Computed values

| Formula | Symmetry | Case | Method | Remark | Result |
|---|---|---|---|---|---|
| IrSi3Tb | I4mm | - | PBEsol | - | D(E) averaged from about 0.4 eV below to about 0.4 eV above E_F 1.444 states/eV per atom; spin polarization near E_F -81.19 %; maximum site-projected spin moment 5.815 μ_B |
| Au4PdSr | P-6m2 | neutral gold-site vacancy (6-fold site), 36-atom cell, chemical potentials of the pure elements | r2SCAN | - | formation energy 0.68 eV |
| FeAl5 | Pmma | (001) surface, 6.9 Å film | LDA | - | vacuum work function 4.35 eV |
| Ga3InPdSr | Cmcm | - | PET-OMat-S (machine-learned potential) | - | bulk elastic modulus 50 GPa |
| Ti7FeIn4N4 | P-3m1 | middle pair | PBEsol | doubtful: the cell, or its vacuum, may be too small for this result | pairwise interaction energy ΔE_int (positive = repulsive) -0.391 eV |
| Nb3Si2 | P4/mbm | manganese substituting for niobium (6-fold site), sublattice concentration 1/18 | vdW-DF2 | doubtful: it includes the strain energy of another functional's geometry | substitutional energy 0.93 eV |
| NiPdSb2Sr | P4/nmm | (100) face, film thickness 4.5 Å | PBEsol+DMFT | - | largest long-lived d-shell local moment in the paramagnetic state 0.112 μ_B; largest instantaneous d-shell magnetic moment 0.950 μ_B; mass enhancement factor 1.242 |
| PtY5Zn4 | P4/mmm | (110) face, film thickness 7.5 Å | r2SCAN+SOC | - | D(E) averaged from about 0.2 eV below to about 0.2 eV above E_F 0.865 states/eV per atom |
| Ga2In3P4Sb | Cm | (010) face, film thickness 8.2 Å | HSE06 | - | mean distance to the closest neighbouring atom 2.448 Å; vertical distance between the film's topmost and bottommost nuclei 7.199 Å; shortest interatomic distance 2.318 Å |
| P3YZn3 | P63/mmc | - | HSE06 | doubtful: the cells may differ in a second way, such as a distortion that only some of them made, so their differences needn't come from the stated change | computed max. energy gap near E_F 0.828 eV |
| NiTaTe2 | Pmna | - | r2SCAN+D3(BJ) | - | cell volume per atom 22.4 Å^3/atom |
| Mo2NiRu3 | P-6m2 | (11-20) face, film thickness 6.8 Å | PBEsol | - | surface formation energy 2.89 J/m^2 |